Crystal  Space group  Case  Method  Remark  Result
Hf2GeN  P63/mmc  O substituting for N, 1 in 8  PBEsol  -  N(E) within ~0.4 eV of E_F 0.402 states/eV per atom
ZrCu5Al7  C2  neutral Zr-on-Al antisite (next to 9 Al, 4 Cu and 1 Zr), 26-atom cell  PBEsol  -  N(E) within ~0.4 eV of E_F 0.339 states/eV per atom
ScV2B6 (scandium vanadium boride)  No. 191  -  PBEsol  -  N(E) within ~0.4 eV of E_F 0.308 states/eV per atom
Sc-Pt-Sn compound ScPt2Sn  No. 194  tin-site gallium (Ga(Sn)), 1 in 8  PBEsol  -  N(E) within ~0.4 eV of E_F 0.448 states/eV per atom
B2 MnNi  No. 221  -  PBEsol  -  N(E) within ~0.4 eV of E_F 0.803 states/eV per atom; spin polarization near the Fermi level -40.83 %; largest local spin magnetic moment μ_spin 3.425 μB
HfZr3Ta2N6 (hafnium zirconium tantalum nitride)  No. 8  nitrogen-site chlorine (Cl(N)) (next to 2 Hf, 2 Ta and 2 Zr), 1 in 18  r²SCAN+rVV10  -  N(E) within ~0.4 eV of E_F 0.340 states/eV per atom
Zr-Co-Cu compound ZrCoCu4  No. 216  neutral cobalt vacancy defect (Vac(Co)), 24-atom cell  PBEsol  -  N(E) within ~0.4 eV of E_F 0.687 states/eV per atom; spin polarization near the Fermi level -26.35 %; largest local spin magnetic moment μ_spin 0.734 μB
Ni2RhPdAsP  No. 99  -  LDA  -  N(E) within ~0.4 eV of E_F 0.459 states/eV per atom
YPb3  Pm-3m  -  SCAN  -  N(E) within ~0.4 eV of E_F 0.513 states/eV per atom
Mg-La-Al compound MgLa3Al2  No. 123  aluminum-site zinc (Zn(Al)), 1 in 8  LDA  -  N(E) within ~0.4 eV of E_F 0.841 states/eV per atom
Fe3Al (triiron aluminide)  No. 225  aluminum-site scandium (Sc(Al)), 1 in 8  mBEEF  -  N(E) within ~0.4 eV of E_F 0.767 states/eV per atom; spin polarization near the Fermi level -52.11 %; total magnetic moment per cell 59.23 μB; largest local spin magnetic moment μ_spin 2.611 μB
Ba6Ga5N (barium gallium nitride)  No. 167  neutral oxygen in an interstitial position (O(i)), 24-atom cell  HLE17  doubtful: the average over energy may be far from the value at the Fermi level itself, and can even change the other way  N(E) within ~0.4 eV of E_F 0.367 states/eV per atom
Hf2CrN3 (hafnium chromium nitride)  No. 164  chromium-site manganese (Mn(Cr)), 1 in 8  OFR2  -  N(E) within ~0.4 eV of E_F 0.280 states/eV per atom; spin polarization near the Fermi level -26.93 %; total magnetic moment per cell 18.92 μB; largest local spin magnetic moment μ_spin 3.951 μB
La5CSe4  I4  neutral La interstitial, 40-atom cell  r²SCAN  -  N(E) within ~0.4 eV of E_F 0.461 states/eV per atom
La3Pt2Si4 (lanthanum platinum silicide)  No. 12  neutral antisite lanthanum on the platinum sublattice (La(Pt)), 27-atom cell  AM05  -  N(E) within ~0.4 eV of E_F 0.585 states/eV per atom
Cu-Li compound CuLi4  No. 87  -  HSEsol+SOC  -  N(E) within ~0.4 eV of E_F 0.335 states/eV per atom
HfPt2Ni  P4/mmm  -  PBEsol  -  N(E) within ~0.4 eV of E_F 0.270 states/eV per atom
spinel MnYb2S4  -  -  LDA  4f moments left out  N(E) within ~0.4 eV of E_F 0.048 states/eV per atom; spin polarization near the Fermi level 10.88 %; largest local spin magnetic moment μ_spin 4.028 μB
TiSn2PtS8 (titanium tin platinum sulfide)  No. 10  neutral hydrogen in an interstitial position (H(i)), 24-atom cell  r²SCAN+D3(BJ)  -  N(E) within ~0.4 eV of E_F 0.141 states/eV per atom
Ac2CoCuO6  C2/m  neutral Cu vacancy, 40-atom cell  BEEF-vdW  -  N(E) within ~0.4 eV of E_F 0.554 states/eV per atom; spin polarization near the Fermi level -63.05 %; largest local spin magnetic moment μ_spin 1.166 μB
L12 ScIr3  Pm-3m  -  r²SCAN+D3(BJ)+SOC  -  N(E) within ~0.4 eV of E_F 0.871 states/eV per atom
Ca-Mg-Al compound CaMgAl4  No. 216  -  SCAN  -  N(E) within ~0.4 eV of E_F 0.511 states/eV per atom
tetragonal Nb4N3  -  nitrogen-site boron (B(N)) (site 2 of 2), 1 in 15  r²SCAN+SOC  -  N(E) within ~0.4 eV of E_F 0.407 states/eV per atom
HfZr5TiN7 (hafnium zirconium titanium nitride)  No. 8  -  LDA  -  N(E) within ~0.4 eV of E_F 0.343 states/eV per atom
CaIr2Ge2  I4/mmm  neutral Ca vacancy, 25-atom cell  r²SCAN  -  N(E) within ~0.4 eV of E_F 0.318 states/eV per atom
Sr2Ir2GaSi (strontium iridium gallium silicide)  No. 99  neutral argon in an interstitial position (Ar(i)), 24-atom cell  PBEsol  -  N(E) within ~0.4 eV of E_F 0.467 states/eV per atom
NiNb2S6 (nickel niobium sulfide)  No. 12  neutral nickel self-interstitial (Ni(i)), 27-atom cell  r²SCAN+rVV10  -  N(E) within ~0.4 eV of E_F 0.214 states/eV per atom; spin polarization near the Fermi level -13.00 %; total magnetic moment per cell 1.205 μB; largest local spin magnetic moment μ_spin 1.123 μB
FeMgC2O6  No. 148  iron-site cadmium (Cd(Fe)), 1 in 4  optB88-vdW  -  N(E) within ~0.4 eV of E_F 0.239 states/eV per atom; spin polarization near the Fermi level -100 %; total magnetic moment per cell 12 μB; largest local spin magnetic moment μ_spin 3.591 μB
BaCaFe2O6 (barium calcium iron oxide)  No. 123  -  r²SCAN  -  N(E) within ~0.4 eV of E_F 0.172 states/eV per atom; spin polarization near the Fermi level 16.37 %; largest local spin magnetic moment μ_spin 3.276 μB
A15 V3Ge  Pm-3n  In substituting for V, 1 in 24  PBEsol  -  N(E) within ~0.4 eV of E_F 1.002 states/eV per atom
Zr3TiCo4Ge4 (zirconium titanium cobalt germanide)  No. 8  -  r²SCAN+rVV10  -  N(E) within ~0.4 eV of E_F 0.741 states/eV per atom; excess enthalpy over a mechanical mixture of P63mc TiCoGe and P63mc ZrCoGe 3.869 meV per atom
Ta3B2 (tantalum boride)  No. 127  boron-site tellurium (Te(B)), 1 in 12  r²SCAN  -  N(E) within ~0.4 eV of E_F 0.249 states/eV per atom